When the N_O–N_O complex in m-zirconium dioxide (charge -1, spin 1/2, on the O site with 4 Zr at a mean 2.21 Å and the O site with 4 Zr at a mean 2.21 Å, about Ci symmetry, nucleus: Zr with 6 O at 2.07 to 2.27 Å and 1 N at 2.27 Å, 2.27 Å from the atom with the most spin, mean of 2 alike) is calculated with HSE06 (remark: this charge is never the stable one), the atomic f spin population ρ_f (PAW sphere) is 0.001 electrons.